First-principles data

OFR2 predicts that SnAg2As2 (space group P-3m1) has a computed bandgap energy of 0.00 eV.